{"compound": "CsFO3U", "space_group": "P2_1/m", "method": "DFT-r2SCAN", "electron polaron level below the CBM [eV]": 1.58, "energy gain on self-trapping of an excess electron [eV]": 0.74}